We ran r2SCAN+rVV10//rev-vdW-DF2 on HCOOH(ad) → HCOO(ad) + H(ad) on EtCp/Ru(0001) (EtCp precoverage 1.3 × 10¹⁴ cm⁻²) (in-plane cell area 1.59 nm²) (remark: the same calculation in rev-vdW-DF2 missed its lab check on clean surfaces' barriers) and found that its reaction barrier measured from the adsorbed reactant is 0.14 eV and its activation energy of the reverse reaction from the separately adsorbed products is 1.56 eV.
We ran r2SCAN+rVV10//rev-vdW-DF2 on the reaction H2O* → OH* + H* on Mo(110) precovered with 8.0 O per nm² (1.12 nm² cell) (remark: the same calculation in rev-vdW-DF2 missed its lab check on clean surfaces' barriers; the barrier may be too high, as the path starts above the reactants' lowest state) and found that its reaction barrier measured from the adsorbed reactant is 0.78 eV, its activation energy of the reverse reaction from the separately adsorbed products is 1.74 eV and its coverage-induced shift of the transition-state energy from its clean-surface value, both relative to the gas phase is 0.30 eV.